Q: What does r²SCAN give for TaS₂ (P2₁/m)?
A: The root-mean-square Fermi velocity is 3.56 10⁵ m/s, the plasma frequency along a is 1.92 eV, the plasma frequency along b is 3.10 eV, the plasma frequency along c is 1.28 eV and the mean plasma frequency within the layers in r2SCAN is 2.58 eV.